Computed values

Calculations on ZrNb$_2$Mo$_3$ (No. 123) with PET-OMAD-S (machine-learned potential) yield an atomic volume of 16.8 A^3/atom. Calculations on B$_2$NP (No. 160) with DFT-PBEsol yield an atomic volume of 8.7 A^3/atom.